DFT results

Within rVV10, C16H4Cl4N4 (space group P-1, triclinic) (+1% biaxial strain in (001), no Poisson relaxation) (remark: doubtful) is found to have an orientationally averaged effective hole mass (harmonic average) of 1.309 m0.
Within r²SCAN+D3(BJ)-ATM, C18H12N4 (space group P-1) (at 1.5 GPa) (remark: doubtful) is found to have an orientationally averaged effective hole mass (harmonic average) of 0.594 m0.
Within SCAN+rVV10, HfPbK2Se4 (space group P2/m, monoclinic) is found to have an orientationally averaged effective hole mass (harmonic average) of 0.367 m0.
SnLa2SrO6 (space group R-3, rhombohedral) was studied in SG4, where its orientationally averaged effective hole mass (harmonic average) equals 1.199 m0, its isotropic shear modulus μ (Hill approximation) equals 47.73 GPa, its aggregate Young's modulus Y (VRH) equals 122.3 GPa, its elastic constant C11 equals 201.4 GPa and its elastic constant C12 equals 89.98 GPa.
Within TM, SbAs3Te6 (space group P21/m, monoclinic) is found to have an orientationally averaged effective hole mass (harmonic average) of 0.388 m0.
Within HSE06, Mg2GeO4 (space group C2/m, monoclinic) (remark: doubtful) is found to have an orientationally averaged effective hole mass (harmonic average) of 3.586 m0.
C10H8ClNO2S (space group P-1) was studied in HSE06+D3 (remark: doubtful), where its orientationally averaged effective hole mass (harmonic average) equals 6.043 m0.
fcc Kr (space group Fm-3m) was studied in r²SCAN+D3(BJ) (remark: doubtful), where its orientationally averaged effective hole mass (harmonic average) equals 2.059 m0.
Within TASK, RuP4 (space group C2221, orthorhombic) (cell parameters taken from FeP4) is found to have an orientationally averaged effective hole mass (harmonic average) of 0.291 m0.
Within PBEsol, Al2GaInO6 (space group Cm, monoclinic) (remark: doubtful) is found to have an orientationally averaged effective hole mass (harmonic average) of 0.943 m0.
AsSe (space group P21/c, monoclinic) (external pressure of 6 GPa) was studied in r²SCAN+D3(BJ), where its orientationally averaged effective hole mass (harmonic average) equals 0.512 m0.
Within r2SCAN, Cs2HAuI6 (space group I4/mmm) (remark: doubtful) is found to have an orientationally averaged effective hole mass (harmonic average) of 1.153 m0.
Within PBEsol, GaY3O6 (space group Cmc21, orthorhombic) (external pressure of 2.5 GPa) (remark: doubtful) is found to have an orientationally averaged effective hole mass (harmonic average) of 1.818 m0.
Within r²SCAN+D3(BJ), CuSiO3 (space group Pmma, orthorhombic) (ε_biax = -0.8% in the (001) plane) (remark: not the ground state; doubtful) is found to have an orientationally averaged effective hole mass (harmonic average) of 2.109 m0.
Ti3HfSi2C6 (space group P3m1, trigonal) (under uniaxial strain of +0.8% in the [11-20] direction) was studied in r2SCAN, where its orientationally averaged effective hole mass (harmonic average) equals 1.821 m0.
Within HSE06+D3, C8H9BrN2O3 (space group P-1, triclinic) (remark: doubtful) is found to have an orientationally averaged effective hole mass (harmonic average) of 7.854 m0.
Within HSE06, Pb2TiCaO6 (space group F-43m, cubic) (remark: doubtful) is found to have an orientationally averaged effective hole mass (harmonic average) of 1.312 m0.
C6Al2Cl10N2S4 (space group P-1, triclinic) (external pressure of 2 GPa) was studied in r²SCAN+D3(BJ), where its orientationally averaged effective hole mass (harmonic average) equals 3.391 m0.
Pb3ZrHf2O9 (space group Cm) was studied in r2SCAN (remark: doubtful), where its orientationally averaged effective hole mass (harmonic average) equals 0.844 m0.
Within PBEsol, Li2TlAsS4 (space group I-42m) (+1.5% biaxial strain in the (100) plane) (remark: doubtful) is found to have an orientationally averaged effective hole mass (harmonic average) of 0.705 m0.
Within r2SCAN, MgSr2BaP2O (space group I4mm, tetragonal) is found to have an orientationally averaged effective hole mass (harmonic average) of 0.496 m0.
Within MGGAC, LiAs3O8 (space group C2/m, monoclinic) (remark: doubtful) is found to have an orientationally averaged effective hole mass (harmonic average) of 2.495 m0.
Within rVV10, C16H11IO (space group P1) (remark: doubtful: the cell isn't fully relaxed) is found to have an orientationally averaged effective hole mass (harmonic average) of 2.090 m0.
PtSnZrS6 (space group P3m1, trigonal) (ε_biax = +0.5% in the (0001) plane) was studied in LDA, where its orientationally averaged effective hole mass (harmonic average) equals 1.621 m0.